DFT results

Q: What does DFT (PBE) give for Zr2SnPtS8 [No. 12] (remark: doubtful: the cell and its end members may not have kept one structure)?
A: The formation energy referenced to the Imma phases of ZrSnS4 and ZrPtS4 is -9.141 meV/atom.